First-principles data

FeCo10B3 in Fm-3m, Zn at infinite dilution | r2SCAN meta-GGA | heat of solution of Zn: 0.14 eV | heat of solution of Zn at saturation: 0.25 eV | change of volume by one atom of Zn: 1.3 Å³
Ti2Ge3Si in Pmma, Zn at infinite dilution | r2SCAN meta-GGA | heat of solution of Zn: -0.49 eV | heat of solution of Zn at saturation: -0.49 eV | change of volume by one atom of Zn: -0.5 Å³